amorphous indium gallium zinc oxide with an atomic ratio of In:Ga:Zn = 4:2:3, O atom (bonded to 2 In and 1 Zn; to 3 In and 1 Zn without the defect; 3.25 Å from the defect) at interstitial H (charge -1; as H on metal; nearest metals In at 1.8 Å, Zn at 1.8 Å, Ga at 2.8 Å, In at 2.9 Å and Zn at 3.0 Å); HSE06 on r²SCAN geometries (remark: such values missed their lab check; a learned potential made the glass; usually not the lowest form at this charge); quadrupole coupling C_Q of ¹⁷O: 2.43 MHz
amorphous indium gallium zinc oxide with an atomic ratio of In:Ga:Zn = 1:3:2, O atom (bonded to 2 In and 1 Ga; 3.45 Å from the defect) at an O vacancy holding two H (charge +2; as one H on metal and a hydroxyl; the missing O was bonded to 2 In, 1 Ga and 1 Zn; nearest metals Ga at 1.7 Å, In at 2.2 Å, Zn at 2.6 Å, In at 2.7 Å and Ga at 3.7 Å); LAK on r²SCAN geometries (remark: such values missed their lab check; a learned potential made the glass); quadrupole coupling C_Q of ¹⁷O: 4.46 MHz
amorphous InZnO_x (In/Zn = 1/2), O atom (bonded to 1 In and 2 Zn; 2.62 Å from the defect) at interstitial H (charge -1; as H on metal; nearest metals Zn at 1.6 Å, In at 1.9 Å, Zn at 2.7 Å, Zn at 2.8 Å and Zn at 2.8 Å); HSE06 on r²SCAN geometries (remark: such values missed their lab check; a learned potential made the glass; the structure isn't a minimum in HSE06; usually not the lowest form at this charge; the sign means little, as η is near 1); quadrupole coupling C_Q of ¹⁷O: 4.21 MHz
amorphous In-Ga-Zn oxide (In:Ga:Zn = 3:1:1), O atom (bonded to 4 In; 3.86 Å from the defect) at an O vacancy (charge +2; the missing O was bonded to 3 In; nearest metals In at 2.2 Å, In at 2.2 Å, In at 2.7 Å, In at 3.4 Å and In at 3.6 Å); r2SCAN meta-GGA (remark: such values missed their lab check; a learned potential made the glass; includes a lasting rearrangement of the glass); quadrupole coupling C_Q of ¹⁷O: 1.76 MHz; field-gradient asymmetry η: 0.12
amorphous indium gallium zinc oxide with an atomic ratio of In:Ga:Zn = 1:1:4, O atom (bonded to 2 In, 1 Ga and 1 Zn; 3.72 Å from the defect) at interstitial H (charge +1; as a hydroxyl; nearest metals Zn at 2.3 Å, Ga at 2.5 Å, Zn at 2.5 Å, In at 2.6 Å and Zn at 2.9 Å); LAK on r²SCAN geometries (remark: such values missed their lab check; a learned potential made the glass; includes a lasting rearrangement of the glass; the sign means little, as η is near 1); quadrupole coupling C_Q of ¹⁷O: -2.19 MHz
amorphous In-Ga-Zn oxide (In:Ga:Zn = 1:2:1), O atom (bonded to 3 Ga; 3.00 Å from the defect) at an O vacancy holding two H (charge +2; as one H on metal and a hydroxyl; the missing O was bonded to 1 In, 2 Ga and 1 Zn; nearest metals Zn at 1.8 Å, In at 2.0 Å, Ga at 2.4 Å, Ga at 2.8 Å and Ga at 3.2 Å); r2SCAN meta-GGA (remark: such values missed their lab check; a learned potential made the glass; includes a lasting rearrangement of the glass); quadrupole coupling C_Q of ¹⁷O: 4.36 MHz; field-gradient asymmetry η: 0.34
amorphous indium gallium zinc oxide with an atomic ratio of In:Ga:Zn = 4:1:1, O atom (bonded to 4 In; 2.94 Å from the defect) (the higher in coupling of 2 such) at interstitial H (charge +1; as a hydroxyl; nearest metals In at 2.5 Å, In at 2.6 Å, In at 2.8 Å, Ga at 3.1 Å and In at 3.1 Å); LAK on r²SCAN geometries (remark: such values missed their lab check; a learned potential made the glass; the sign means little, as η is near 1); quadrupole coupling C_Q of ¹⁷O: 2.54 MHz
amorphous indium gallium zinc oxide with an atomic ratio of In:Ga:Zn = 2:1:1, O atom (bonded to 1 In and 2 Ga at 1.82 to 2.11 Å), sample 3, generated by quenching, no defect introduced; LAK on r²SCAN geometries (remark: such values missed their lab check; a learned potential made the glass); quadrupole coupling C_Q of ¹⁷O: 3.07 MHz
amorphous indium gallium zinc oxide with an atomic ratio of In:Ga:Zn = 1:3:6, O atom (bonded to 1 Ga and 3 Zn; 3.81 Å from the defect) at interstitial H (charge -1; as a hydroxyl; nearest metals Zn at 2.4 Å, Zn at 2.4 Å, In at 2.6 Å, Zn at 2.7 Å and Zn at 2.7 Å); HSE06 on r²SCAN geometries (remark: such values missed their lab check; a learned potential made the glass; metals trap two of the electrons, and in HSE06 such forms are almost never as stable as charge +1); quadrupole coupling C_Q of ¹⁷O: -2.22 MHz
underdense amorphous InGaZnO4 of density 4.75 g/cm³, O atom (bonded to 2 Ga and 1 Zn at 1.86 to 2.03 Å), sample 3, generated by quenching, no defect introduced; HSE06 on r²SCAN geometries (remark: such values missed their lab check; a learned potential made the glass); quadrupole coupling C_Q of ¹⁷O: 5.88 MHz
amorphous InZnO_x (In/Zn = 1/3), O atom (bonded to 4 Zn; 3.20 Å from the defect) at an O vacancy (charge 0; the missing O was bonded to 1 In and 3 Zn; nearest metals Zn at 1.6 Å, Zn at 1.8 Å, In at 1.9 Å, Zn at 3.1 Å and Zn at 3.2 Å); HSE06 on r²SCAN geometries (remark: such values missed their lab check; a learned potential made the glass; it may ionize in a larger cell); quadrupole coupling C_Q of ¹⁷O: -4.22 MHz
amorphous indium gallium zinc oxide with an atomic ratio of In:Ga:Zn = 2:2:1, O atom (bonded to 2 In and 2 Ga at 1.89 to 2.39 Å), sample 2, generated by quenching, no defect introduced; r²SCAN with semicore states (remark: such values missed their lab check; a learned potential made the glass); quadrupole coupling C_Q of ¹⁷O: 2.80 MHz